[DFT-r2SCAN] FeRh₂In(110) slab [Fm3̄m, cubic], 8.7 Å thick film: electron work function = 4.55 eV
[r2SCAN+SOC] VPd₂Zn [P4/mmm, tetragonal], neutral Zn-site vacancy, 32-atom supercell, referenced to the pure elements (remark: doubtful: it includes the strain energy of another functional's geometry): formation energy E_f = 1.55 eV
[DFT-r2SCAN] Ta2Si [Pnma], Ti substituting for Ta (10-fold site), 1 in 16: a-axis lattice constant = 6.718 Å, unit-cell edge length b = 3.480 Å, c-axis length = 8.286 Å, mean distance between the dopant and its 10 nearest neighbours = 2.763 Å, volumetric strain based on volume per atom = -0.508 %
[DFT-r2SCAN] V₁₃Pd₃ [Amm2, orthorhombic], neutral vanadium-site vacancy (site 2 of 7), calculated in a cell of 32 atoms: electronic density of states near the Fermi level (within about 0.4 eV) = 1.016 states/eV per atom
[BEEF-vdW] BaSr2Lu4O9 [R32]: CBM effective mass = 0.46 m_0
[DFT-HSE06] RuCoNi(100) slab [C2/m, monoclinic], 20.9 Å thick film (remark: doubtful): electron work function = 3.82 eV
[optB86b-vdW] Sc₄Mo₄B₃C₃ [P1̄, triclinic] (remark: doubtful: it includes the strain energy of another functional's geometry): enthalpy of mixing ΔH_mix from the C2/m end members Sc₂Mo₂C₃ and Sc₂Mo₂B₃ = 9.699 meV atom⁻¹
[DFT-HSE06] Ga₂Al₄AsSb₅ [Pmm2, orthorhombic], Pb dopant on a Ga site, on 1 of 8 sublattice sites (remark: doubtful: it includes the strain energy of another functional's geometry): energy of substitution = 1.59 eV